| crystal | system | method | remark | ground-state IAO charge of O [e] |
|---|---|---|---|---|
| Si<sub>4</sub>O<sub>5</sub>N<sub>2</sub>-on-silicon system with (001) substrate orientation | O atom (bonded to 2 Si at 1.59 to 1.76 Å with an angle of 162°; 2.2 Å from the defect's centre; 2.5 Å into the amorphous Si4O5N2 from the interface) at interstitial H (charge -1; 4.2 Å into the amorphous Si4O5N2 from the interface) in a stack | HSE06 | one small model of the interface | -0.92 |
| orthorhombic Hf0.5Zr0.5O2(100) on amorphous SiO2 | O atom (bonded to 2 Si at 1.61 Å with an angle of 132°; 6.1 Å into the amorphous SiO2 from the interface) in a stack | HSE06 | one small model of the interface; the alloy is an ordered stand-in | -0.93 |
| HfO2/nitrided SiO2 on Si(001) | O atom (bonded to 2 Hf at 1.93 to 1.94 Å with an angle of 128°; 5.1 Å into the amorphous HfO2 from the SiO2/HfO2 interface nearest the channel's upper face) in a stack | HSE06 | one small model of the interface | -0.74 |
| a-HfO<sub>2</sub> on a-SiO<sub>2</sub> | O atom (bonded to 3 Hf at 2.05 to 2.08 Å; 4.7 Å into the amorphous HfO2 from the interface) in a stack | HSE06 | one small model of the interface | -0.74 |
| SiO2 on relaxed Si0.75Ge0.25(001) | O atom (bonded to 2 Si at 1.62 Å with an angle of 142°; 5.5 Å into the amorphous SiO2 from the interface) in a stack | HSE06 | one small model of the interface; the alloy is an ordered stand-in | -0.91 |
| structural model 2 of the SiO<sub>2</sub> film on Si<sub>3</sub>N<sub>4</sub> | O atom (bonded to 2 Si at 1.69 to 1.70 Å with an angle of 115°; 2.3 Å from the defect's centre; 2.1 Å into the amorphous Si3N4 from the interface) at a Si dangling bond (backed by three N) (charge 0; spin moment 1 μB; 2.3 Å into the amorphous Si3N4 from the interface) in a stack | HSE06 | one small model of the interface | -0.90 |
| atomistic model 3 of SiO<sub>2</sub> on the (001) surface of silicon | O atom (bonded to 1 H at 0.96 Å and 1 Si at 1.61 Å with an angle of 121°; 5.3 Å into the amorphous SiO2 from the interface) in a stack | HSE06 | one small model of the interface | -0.86 |
| amorphous HfO2 on amorphous InGa3Zn2O8 | O atom (bonded to 1 Ga at 1.86 Å, 1 Zn at 1.99 Å and 2 In at 2.32 to 2.37 Å; 3.1 Å from the defect's centre; 3.1 Å into the amorphous InGa3Zn2O8 from the interface) at C on O's site with added H (charge +3; 0.7 Å into the amorphous InGa3Zn2O8 from the interface) in a stack | HSE06 | one small model of the interface; includes a wider rearrangement of the stack; atoms move off their sites; a lower structure may be missing | -0.91 |
| a-Al<sub>2</sub>O<sub>3</sub>/β-Ga<sub>2</sub>O<sub>3</sub>(-201) | O atom (bonded to 3 Al at 1.74 to 1.90 Å; 2.6 Å from the defect's centre; 4.7 Å into the amorphous Al2O3 from the interface) at an O vacancy (charge +2; 5.4 Å into the amorphous Al2O3 from the interface) in a stack | HSE06 | one small model of the interface; the glass has partly ordered; includes a wider rearrangement of the stack; atoms move off their sites | -0.91 |
| Al<sub>2</sub>O<sub>3</sub> on arsenic-terminated (001) In<sub>0.5</sub>Ga<sub>0.5</sub>As | O atom (bonded to 3 Al at 1.79 to 1.85 Å; 4.1 Å into the amorphous Al2O3 from the interface) in a stack | HSE06 | one small model of the interface; the alloy is an ordered stand-in | -0.91 |
| amorphous Al2O3 on amorphous InGaZnO4 | O atom (bonded to 1 Si at 1.63 Å, 1 Al at 2.03 Å and 1 Ga at 2.03 Å; bonded to the added Si; 0.9 Å into the amorphous InGaZnO4 from the interface) at Si on Ga's site with added H (charge +2; 2.2 Å into the amorphous InGaZnO4 from the interface) in a stack | HSE06 | one small model of the interface; includes a wider rearrangement of the stack | -0.86 |
| 1L MoS<sub>2</sub> covered by amorphous HfO<sub>2</sub> | O atom (bonded to 3 Hf at 1.96 to 2.19 Å; 2.3 Å from the defect's centre; 1.7 Å into the amorphous HfO2 from the interface) at an O vacancy (charge +2; 2.1 Å into the amorphous HfO2 from the interface) in a stack | HSE06 on HSE06+D3(BJ) geometries | one small model of the interface | -0.76 |
| amorphous Al<sub>2</sub>O<sub>3</sub> layer on a bixbyite-structured In<sub>2</sub>O<sub>3</sub>(001) substrate | O atom (bonded to 4 In at 2.11 to 2.26 Å; 2.4 Å into the bixbyite In2O3 from the interface) in a stack | HSE06 | one small model of the interface | -0.82 |
| Al<sub>2</sub>O<sub>3</sub> on indium-terminated (001) InP | O atom (bonded to 4 Al at 1.77 to 2.28 Å; 4.8 Å into the amorphous Al2O3 from the interface) in a stack | HSE06 | one small model of the interface | -0.89 |
| orthorhombic-phase (100) Hf<sub>0.5</sub>Zr<sub>0.5</sub>O<sub>2</sub> on top of a-Al<sub>2</sub>O<sub>3</sub> | O atom (bonded to 2 Zr at 2.04 to 2.18 Å and 1 Hf at 2.12 Å; 5.8 Å into the orthorhombic Hf0.5Zr0.5O2 from the interface) in a stack | HSE06 | one small model of the interface; the alloy is an ordered stand-in | -0.80 |
| amorphous Al2O3 on amorphous In3GaZn2O8 | O atom (bonded to 1 Zn at 1.95 Å and 2 In at 2.02 to 2.08 Å; 1.0 Å into the amorphous In3GaZn2O8 from the interface) in a stack | HSE06 | one small model of the interface | -0.98 |
| a-HfO<sub>2</sub> on a-In<sub>3</sub>GaZn<sub>2</sub>O<sub>8</sub> | O atom (bonded to 1 H at 0.99 Å, 1 Ga at 2.08 Å, 1 In at 2.27 Å and 1 Hf at 2.33 Å; bonded to the added H; 2.0 Å into the amorphous In3GaZn2O8 from the interface) at N on O's site with added H (charge +3; spin moment 1 μB; 1.8 Å into the amorphous In3GaZn2O8 from the interface) in a stack | HSE06 | one small model of the interface; includes a wider rearrangement of the stack; atoms move off their sites; a lower structure may be missing | -0.74 |
| orthorhombic-phase (100) HfO<sub>2</sub> on top of a-Al<sub>2</sub>O<sub>3</sub> | O atom (bonded to 2 Al at 1.67 to 1.68 Å with an angle of 159°; 2.4 Å into the amorphous Al2O3 from the interface) in a stack | HSE06 | one small model of the interface | -0.95 |
| HfO<sub>2</sub>-on-silicon system with (001) substrate orientation | O atom (bonded to 3 Hf at 2.01 to 2.13 Å; 0.1 Å from the defect's centre; 4.3 Å into the amorphous HfO2 from the interface) at an O vacancy (charge +2; 4.2 Å into the amorphous HfO2 from the interface) in a stack | HSE06 | one small model of the interface; includes a wider rearrangement of the stack; atoms move off their sites; the defect has rebonded away from its first site; not converged with the cell's size | -0.78 |
| Al<sub>2</sub>O<sub>3</sub> on gallium-terminated (001) GaAs | O atom (bonded to 3 Al at 1.75 to 1.87 Å; 1.9 Å into the amorphous Al2O3 from the interface) in a stack | HSE06 | one small model of the interface | -0.90 |
| a-Al<sub>2</sub>O<sub>3</sub> on a-SiO<sub>2</sub> | O atom (bonded to 2 Si at 1.67 to 1.81 Å and 1 Al at 1.89 Å; 4.6 Å from the defect's centre; 0.5 Å into the amorphous Al2O3 from the interface) at an O vacancy (charge +2; 1.7 Å into the amorphous SiO2 from the interface) in a stack | HSE06 | one small model of the interface; atoms move off their sites; not converged with the cell's size | -0.85 |
| model 2 of the polar SiO<sub>2</sub>/4H-SiC interfaces | O atom (bonded to 2 Si at 1.61 to 1.62 Å with an angle of 137°; 5.6 Å into the amorphous SiO2 from the interface at the C face (000-1) of 4H-SiC) in a stack | HSE06 | one small model of the interface | -0.93 |
| a-SiO<sub>2</sub>/β-Ga<sub>2</sub>O<sub>3</sub>(010) | O atom (bonded to 2 Si at 1.60 Å with an angle of 128°; 6.1 Å into the amorphous SiO2 from the interface) in a stack | HSE06 | one small model of the interface | -0.91 |
| Al2O3 on 4H-SiC(0001) | O atom (bonded to 4 Al at 1.89 to 2.02 Å; 2.8 Å into the amorphous Al2O3 from the interface at the Si face (0001) of 4H-SiC) in a stack | HSE06 | one small model of the interface | -0.85 |
| 1L MoS<sub>2</sub> covered by amorphous SiO<sub>2</sub> | O atom (bonded to 2 Si at 1.62 to 1.63 Å with an angle of 133°; 7.9 Å into the amorphous SiO2 from the interface) in a stack | HSE06 on HSE06+D3(BJ) geometries | one small model of the interface | -0.92 |
| Al2O3 on GaN(0001) | O atom (bonded to 3 Al at 1.76 to 1.87 Å; 1.9 Å from the defect's centre; 3.9 Å into the amorphous Al2O3 from the interface at the Ga face (0001) of GaN) at an O vacancy (charge 0; 2.7 Å into the amorphous Al2O3 from the interface at the Ga face (0001) of GaN) in a stack | HSE06 | one small model of the interface; the glass has partly ordered | -0.90 |
| atomistic model 2 of the all-amorphous SiO<sub>2</sub>-on-InGaZnO<sub>4</sub> stack | O atom (bonded to 1 Si at 1.61 Å and 2 In at 2.17 to 2.22 Å; 0.5 Å into the amorphous InGaZnO4 from the interface) in a stack | HSE06 | one small model of the interface | -0.89 |
| a-ZrO<sub>2</sub> on a-Al<sub>2</sub>O<sub>3</sub> | O atom (bonded to 4 Al at 1.80 to 2.04 Å; 4.4 Å from the defect's centre; 4.1 Å into the amorphous Al2O3 from the interface) at an O vacancy (charge +2; 3.1 Å into the amorphous Al2O3 from the interface) in a stack | HSE06 | one small model of the interface; includes a wider rearrangement of the stack; atoms move off their sites; the defect has rebonded away from its first site | -0.87 |
| a-Al<sub>2</sub>O<sub>3</sub> on a-InGaZn<sub>4</sub>O<sub>7</sub> | O atom (bonded to 4 Zn at 1.94 to 2.03 Å; 1.8 Å into the amorphous InGaZn4O7 from the interface) in a stack | HSE06 | one small model of the interface | -1.36 |
| HfO<sub>2</sub>/SiO<sub>2</sub> gate stack on Si<sub>0.75</sub>Ge<sub>0.25</sub>(001) biaxially strained to Si | O atom (bonded to 4 Hf at 2.10 to 2.24 Å; 4.9 Å into the amorphous HfO2 from the SiO2/HfO2 interface nearest the channel's upper face) in a stack | HSE06 | one small model of the interface; the alloy is an ordered stand-in | -0.78 |
| a-HfO<sub>2</sub> on a-In<sub>2</sub>O<sub>3</sub> | O atom (bonded to 1 H at 0.97 Å and 2 In at 2.17 to 2.18 Å; bonded to the added H; 5.6 Å into the amorphous In2O3 from the interface) at an O vacancy with added 2 H (charge +4; 2.1 Å into the amorphous In2O3 from the interface) in a stack | HSE06 | one small model of the interface; the passivant doesn't stay bonded at the defect | -0.72 |
| a-Al<sub>2</sub>O<sub>3</sub> on a-InGa<sub>3</sub>Zn<sub>2</sub>O<sub>8</sub> | O atom (bonded to 2 Ga at 1.88 to 1.89 Å and 1 In at 2.07 Å; 1.1 Å into the amorphous InGa3Zn2O8 from the interface) in a stack | HSE06 | one small model of the interface | -0.81 |